Simulation summary

[r2SCAN] Cu2AuZnAl (P2_1/m): interband ε2 (3 eV) = 7.6, interband ε2 (5 eV) = 4.8